Calculated properties

DFT (r2SCAN) run on BaMgCuSn2 (I-4m2) (remark: metallic, and in good metals electrons carry most of the heat) finished: ratio of bulk to shear moduli (K/G) = 1.69, longitudinal wave velocity = 3.87 km/s, transverse sound velocity = 2.22 km/s, Debye sound velocity vD = 2.47 km/s, Debye characteristic temperature = 247 K, κph,min = 0.52 W m-1 K-1
DFT (r2SCAN) run on monoclinic Ba2AgBiO6 (C2/m) finished: ratio of bulk to shear moduli (K/G) = 2.92, longitudinal wave velocity = 3.96 km/s, transverse sound velocity = 1.92 km/s, Debye sound velocity vD = 2.16 km/s, Debye characteristic temperature = 256 K, κph,min = 0.69 W m-1 K-1
DFT (r2SCAN) run on tetragonal Sr2LaY (P4mm) (remark: metallic, and in good metals electrons carry most of the heat) finished: ratio of bulk to shear moduli (K/G) = 1.79, longitudinal wave velocity = 2.99 km/s, transverse sound velocity = 1.69 km/s, Debye sound velocity vD = 1.88 km/s, Debye characteristic temperature = 157 K, κph,min = 0.28 W m-1 K-1
DFT (r2SCAN) run on monoclinic Lu(CH3ON)2(HCO2)3 (C2) finished: ratio of bulk to shear moduli (K/G) = 2.46, longitudinal wave velocity = 4.78 km/s, transverse sound velocity = 2.45 km/s, Debye sound velocity vD = 2.75 km/s, Debye characteristic temperature = 385 K, κph,min = 1.2 W m-1 K-1
r²SCAN+rVV10 run on triclinic C18H32Cl2CoN12O4 (P-1) finished: ratio of bulk to shear moduli (K/G) = 2.65, longitudinal wave velocity = 3.74 km/s, transverse sound velocity = 1.87 km/s, Debye sound velocity vD = 2.10 km/s, Debye characteristic temperature = 294 K, κph,min = 0.92 W m-1 K-1
DFT (r2SCAN) run on orthorhombic ScZrSe (Cmcm) (remark: metallic, and in good metals electrons carry most of the heat) finished: ratio of bulk to shear moduli (K/G) = 1.66, longitudinal wave velocity = 5.42 km/s, transverse sound velocity = 3.13 km/s, Debye sound velocity vD = 3.48 km/s, Debye characteristic temperature = 370 K, κph,min = 0.83 W m-1 K-1
DFT (r2SCAN) run on tetragonal Ca2Ga3Al5 (P-4m2) (remark: metallic, and in good metals electrons carry most of the heat) finished: ratio of bulk to shear moduli (K/G) = 2.25, longitudinal wave velocity = 5.35 km/s, transverse sound velocity = 2.82 km/s, Debye sound velocity vD = 3.16 km/s, Debye characteristic temperature = 344 K, κph,min = 0.82 W m-1 K-1
DFT (r2SCAN) run on hexagonal Sc3Zr3CuTe2 (P-62m) (remark: metallic, and in good metals electrons carry most of the heat) finished: ratio of bulk to shear moduli (K/G) = 1.56, longitudinal wave velocity = 5.46 km/s, transverse sound velocity = 3.21 km/s, Debye sound velocity vD = 3.56 km/s, Debye characteristic temperature = 382 K, κph,min = 0.86 W m-1 K-1
DFT (r2SCAN) run on cubic Sc12Ni6In (Im-3) (remark: metallic, and in good metals electrons carry most of the heat) finished: ratio of bulk to shear moduli (K/G) = 2.19, longitudinal wave velocity = 5.35 km/s, transverse sound velocity = 2.85 km/s, Debye sound velocity vD = 3.18 km/s, Debye characteristic temperature = 353 K, κph,min = 0.85 W m-1 K-1
DFT (r2SCAN) run on tetragonal Mo4FeB3 (I4/mcm) (remark: metallic, and in good metals electrons carry most of the heat) finished: ratio of bulk to shear moduli (K/G) = 1.84, longitudinal wave velocity = 7.64 km/s, transverse sound velocity = 4.29 km/s, Debye sound velocity vD = 4.77 km/s, Debye characteristic temperature = 636 K, κph,min = 1.8 W m-1 K-1
DFT (r2SCAN) run on Ti(SO4)2 (R3) finished: ratio of bulk to shear moduli (K/G) = 1.83, longitudinal wave velocity = 5.50 km/s, transverse sound velocity = 3.09 km/s, Debye sound velocity vD = 3.44 km/s, Debye characteristic temperature = 431 K, κph,min = 1.1 W m-1 K-1
DFT (r2SCAN) run on tetragonal Ag3Zn (P4/mmm) (remark: metallic, and in good metals electrons carry most of the heat) finished: ratio of bulk to shear moduli (K/G) = 3.83, longitudinal wave velocity = 3.80 km/s, transverse sound velocity = 1.67 km/s, Debye sound velocity vD = 1.89 km/s, Debye characteristic temperature = 221 K, κph,min = 0.62 W m-1 K-1
DFT (r2SCAN) run on tetragonal Cu4As (I4/m) (remark: metallic, and in good metals electrons carry most of the heat) finished: ratio of bulk to shear moduli (K/G) = 3.78, longitudinal wave velocity = 4.61 km/s, transverse sound velocity = 2.04 km/s, Debye sound velocity vD = 2.30 km/s, Debye characteristic temperature = 295 K, κph,min = 0.90 W m-1 K-1
r²SCAN+U run on Fe2(O2)F5 (Imma) finished: ratio of bulk to shear moduli (K/G) = 1.48, longitudinal wave velocity = 4.46 km/s, transverse sound velocity = 2.66 km/s, Debye sound velocity vD = 2.94 km/s, Debye characteristic temperature = 374 K, κph,min = 0.99 W m-1 K-1
DFT (r2SCAN) run on Rh3Sn7 (Im-3m) (remark: metallic, and in good metals electrons carry most of the heat) finished: ratio of bulk to shear moduli (K/G) = 2.24, longitudinal wave velocity = 4.41 km/s, transverse sound velocity = 2.34 km/s, Debye sound velocity vD = 2.61 km/s, Debye characteristic temperature = 282 K, κph,min = 0.67 W m-1 K-1
DFT (r2SCAN) run on hexagonal NaLa2(CO3)3F (P-6m2) finished: ratio of bulk to shear moduli (K/G) = 2.57, longitudinal wave velocity = 5.91 km/s, transverse sound velocity = 2.99 km/s, Debye sound velocity vD = 3.35 km/s, Debye characteristic temperature = 434 K, κph,min = 1.2 W m-1 K-1
DFT (r2SCAN) run on monoclinic Cu3B2P2O9(HPO4)(OH)2 (Cc) finished: ratio of bulk to shear moduli (K/G) = 2.09, longitudinal wave velocity = 6.84 km/s, transverse sound velocity = 3.70 km/s, Debye sound velocity vD = 4.13 km/s, Debye characteristic temperature = 577 K, κph,min = 1.8 W m-1 K-1
DFT (r2SCAN) run on ScPd6Te (P4/mmm) (remark: metallic, and in good metals electrons carry most of the heat) finished: ratio of bulk to shear moduli (K/G) = 3.00, longitudinal wave velocity = 4.56 km/s, transverse sound velocity = 2.19 km/s, Debye sound velocity vD = 2.46 km/s, Debye characteristic temperature = 290 K, κph,min = 0.78 W m-1 K-1
r²SCAN+rVV10 run on monoclinic BiNiIn2S6 (P2_1/m) finished: ratio of bulk to shear moduli (K/G) = 2.16, longitudinal wave velocity = 3.66 km/s, transverse sound velocity = 1.96 km/s, Debye sound velocity vD = 2.19 km/s, Debye characteristic temperature = 226 K, κph,min = 0.51 W m-1 K-1
DFT (r2SCAN) run on hexagonal ZrPd2Al3 (P6/mmm) (remark: metallic, and in good metals electrons carry most of the heat) finished: ratio of bulk to shear moduli (K/G) = 1.77, longitudinal wave velocity = 6.28 km/s, transverse sound velocity = 3.56 km/s, Debye sound velocity vD = 3.96 km/s, Debye characteristic temperature = 464 K, κph,min = 1.2 W m-1 K-1
r²SCAN+rVV10 run on rhombohedral Sn8Te4Se3S (R-3m) finished: ratio of bulk to shear moduli (K/G) = 1.62, longitudinal wave velocity = 3.89 km/s, transverse sound velocity = 2.26 km/s, Debye sound velocity vD = 2.51 km/s, Debye characteristic temperature = 244 K, κph,min = 0.50 W m-1 K-1
DFT (r2SCAN) run on cubic La4Sn3 (I-43d) (remark: metallic, and in good metals electrons carry most of the heat) finished: ratio of bulk to shear moduli (K/G) = 1.70, longitudinal wave velocity = 3.69 km/s, transverse sound velocity = 2.12 km/s, Debye sound velocity vD = 2.35 km/s, Debye characteristic temperature = 216 K, κph,min = 0.42 W m-1 K-1
DFT (r2SCAN) run on hexagonal ErAgSi (P-62m) (remark: metallic, and in good metals electrons carry most of the heat) finished: ratio of bulk to shear moduli (K/G) = 1.59, longitudinal wave velocity = 4.60 km/s, transverse sound velocity = 2.69 km/s, Debye sound velocity vD = 2.98 km/s, Debye characteristic temperature = 331 K, κph,min = 0.77 W m-1 K-1
r²SCAN+U run on triclinic Zr11VO24 (P1) finished: ratio of bulk to shear moduli (K/G) = 2.33, longitudinal wave velocity = 7.52 km/s, transverse sound velocity = 3.93 km/s, Debye sound velocity vD = 4.39 km/s, Debye characteristic temperature = 576 K, κph,min = 1.7 W m-1 K-1